First-principles data

Fr2SnCl6 (#225) by HSE06 => theoretical VBM–CBM gap 4.02 eV
K3SrMn2Cl9 (P-3m1) by HSE06 => theoretical VBM–CBM gap 5.41 eV
Sr2Ni(BO3)2 (#12) by HSE06 => theoretical VBM–CBM gap 5.43 eV
Ba6Mn5O16 (#64) by HSE06 => theoretical VBM–CBM gap 3.71 eV
SrTc2F11 (#140) by HSE06 => theoretical VBM–CBM gap 0.65 eV
Sr3RhTi2O9 (#164) by HSE06 => theoretical VBM–CBM gap 0.47 eV
PbMo3(BO3)4 (#5) by HSE06 => theoretical VBM–CBM gap 1.07 eV
NaNO (#14) by HSE06 => theoretical VBM–CBM gap 4.90 eV
KDP-type monoammonium arsenate by GW (G0W0@r2SCAN) => theoretical VBM–CBM gap 7.90 eV
Rb2SeCl4 (I4/mmm) by HSE06 => theoretical VBM–CBM gap 3.37 eV
Na2ReCl6 (#148) by r2SCAN+rVV10 => theoretical VBM–CBM gap 1.91 eV
HfCuSi (#62) by r²SCAN => theoretical VBM–CBM gap 0.00 eV
ZnCl6 (#2) by HSE06 => theoretical VBM–CBM gap 3.48 eV
BaCa4Zn5 (P4/mmm) by r²SCAN => theoretical VBM–CBM gap 0.00 eV
CaBiO3 (C2/c) by HSE06 => theoretical VBM–CBM gap 1.85 eV
C14H7N4O12Rb (#2) by HSE06 => theoretical VBM–CBM gap 3.59 eV